DFT results

amorphous SiO2 with 4.1 OH per nm², RuO4 adsorbed on a full inhibitor layer of butyl(dimethylamino)dimethylsilane (bound by SiMe2(nBu)(NMe2) + H* → SiC6H15* + C2H7N; 2.1 per nm²), 1.45 nm² cell, gas at 10 Pa by transition-state theory on r²SCAN+rVV10 (remark: not checked against measurements; one patch of a glass that a learned potential made; the slab has a lower form; with estimated vibrations) => log10 of the equilibrium fractional coverage by the intact molecule at 250 °C, ignoring reactions -6.4